Calculated properties

| compound | system | functional | mean Si-F bond length between added atoms and the substrate [Å] |
|---|---|---|---|
| MnP-structured PtSi(010) with 1 F adatom/cell | surface cell area 134 Å² | r2SCAN | 1.60 |